Calculated properties

Si-for-Sn substitution in suspended single-layer SnS with puckered (phosphorene-like) structure | HSE (remark: the same atoms are lower as another defect; not checked against measurements) | formation energy when neutral (from diamond-structure Si and α-Sn) 0.79 eV